Calculated properties

Formula  Symmetry  System  Theory  Remark  CBM effective mass [m_0]
trigonal CdSe$_{2}$Zn  P3m1  -  r2SCAN  -  0.11
Sr2Ca2SiGe  Imma  under biaxial strain of +3% in the (001) plane  MVS  doubtful  0.40
tetragonal Cl$_{6}$IP  P$\bar{4}$2$_{1}$m  -  PBEsol+D3(BJ)  doubtful  4.37
monoclinic GeO$_{8}$Pb$_{2}$Zn$_{2}$  C2/m  at the lattice parameters of Zn$_{2}$Sn$_{2}$GeO$_{8}$  PBEsol  -  0.23
tetragonal Al$_{4}$AsInP$_{4}$  I$\bar{4}$  -  r2SCAN  doubtful  0.33
SnPt2O6  C2/m  -  HLE16  doubtful  2.10
rhombohedral CsRhS$_{2}$  R3m  -  HSE06  -  0.46
tetragonal Pb$_{2}$SSe$_{3}$Sn$_{2}$  P4mm  -  r2SCAN  doubtful: the gap is so narrow that the bands may be inverted  0.28
monoclinic GaI$_{5}$Na$_{4}$  C2/m  -  PBEsol  doubtful  0.51
monoclinic Ba$_{2}$BiO$_{6}$Ta  -  -1.5% isotropic strain within the (010) plane  GLLB-SC  doubtful  0.58
cubic GeSc$_{2}$Te$_{4}$  Fd$\bar{3}$m  -  LDA  doubtful  0.31
pre-perovskite O$_{3}$PbTi  I4/m  -  PBEsol  -  1.02
orthorhombic Mo$_{3}$S$_{6}$Se$_{2}$W  Imm2  under 2 GPa  rev-vdW-DF2  doubtful  0.55
monoclinic C$_{2}$H$_{12}$N$_{12}$O$_{4}$  C2/c  under 3 GPa  r2SCAN+D3(BJ)  doubtful: two programs disagree under rVV10  7.46
ilmenite-type O$_{3}$TiZn  R$\bar{3}$  +2% isotropic strain within the (0001) plane  HSE06  -  2.77
C4H5N3O2  P1  -  rVV10  -  2.45
RbKBrI  P4/mmm  -  LDA  -  0.33
cubic BiO$_{6}$PbSbSr  F$\bar{4}$3m  -  PBEsol  -  0.32
monoclinic Cu$_{2}$Ga$_{2}$S$_{3}$Te  C2  -  PBEsol  -  0.10
rhombohedral F$_{6}$GaSc  R$\bar{3}$  -  PBEsol  doubtful: two programs disagree under PBEsol  1.28
Cu2HgSiS2TeSe  P1  -4.5% biaxial strain in the (001) plane, other dimensions held  r2SCAN  doubtful  0.16
orthorhombic S$_{3}$Zr  Cmcm  under 4.5 GPa  LDA  -  0.71
monoclinic IrS$_{6}$SnV  Cm  -  r2SCAN+D3(BJ)  doubtful: the gap is so narrow that the bands may be inverted  1.02
trigonal AlF$_{6}$NiTl  P312  +2.4% isotropic strain within the (0001) plane  r2SCAN  -  5.49